First-principles data

HSEsol gives Zn2TiMg (P4/mmm) a density of states within about 0.4 eV of the Fermi energy of 0.404 states/eV per atom. SOGGA gives ordered HfPtSe1.5Te2.5 (P1) a density of states within about 0.4 eV of the Fermi energy of 0.234 states/eV per atom. DFT (LDA) gives a Ni dopant on an Au site in AuV4C3 (P63/mmc) (Ni doping level: 25%) a density of states within about 0.4 eV of the Fermi energy of 0.612 states/eV per atom. TM predicts that an Au dopant on a Ni site in ZnNiPt2 (P4/mmm) (substituted fraction x = 1/8) has a density of states within about 0.4 eV of the Fermi energy of 0.760 states/eV per atom, a spin polarisation of the electronic states near the Fermi level of -22.48 %, a M_tot per cell of 7.643 Bohr magnetons and a largest atomic spin magnetic moment of 0.765 Bohr magnetons.